1. BAs (space group F-43m), C on As's site at the coherent twin boundary on (111), a rotation twin, charge -1, relative to its site in the bulk on the polar fault's lower-energy side: r2SCAN (VASP) (remark: not checked against measurements; uncertain by about 0.005 eV from the potential step across the fault) segregation energy in a hexagonally stacked layer 1.1 Å from the fault centre towards the cation face 0.112 eV, site energy at 1.7 Å from the fault center toward the anion face (cubic stacking) 0.035 eV, site energy at 3.8 Å from the fault center toward the cation face (cubic stacking) 0.015 eV, site energy at 4.5 Å from the fault center toward the anion face (cubic stacking) 0.028 eV, site energy at 6.6 Å from the fault center toward the cation face (cubic stacking) 0.003 eV
2. indium phosphide (space group F-43m, cubic), H interstitial at the (111) coherent twin boundary, rotational twin, q = +1, referenced to its lowest-energy bulk site on the polar fault's low-energy side: PBEsol on rescaled r2SCAN geometries (VASP) (remark: not checked against measurements; a relaxation didn't converge; uncertain by about 0.005 eV from the potential step across the fault) relative defect energy ΔE at a site neighbouring 1 P, 0.2 Å from the fault mid-plane on the cation-face side -0.017 eV, relative defect energy ΔE at a site neighbouring 1 P, 3.6 Å from the fault mid-plane on the cation-face side -0.033 eV
3. scandium trialuminide (space group Pm-3m, cubic), Mo_Al at the (111) CTB, reflection twin boundary, value at this site minus that at its bulk site: PBEsol on rescaled r2SCAN geometries (VASP) (remark: not checked against measurements) E<sub>seg</sub> (0.0 Å from the fault midplane, coordinated by 8 Al + 4 Sc) -0.106 eV, E<sub>seg</sub> (2.3 Å from the fault midplane, coordinated by 8 Al + 4 Sc) -0.037 eV
4. Si (space group P63/mmc), interstitial Li at the I3 (T2) stacking fault on (0001), charge +1, relative to its lowest site in the bulk: PBEsol on rescaled r2SCAN geometries (VASP) (remark: not checked against measurements) site energy at 0.0 Å from the fault center with 6 Si neighbors 0.015 eV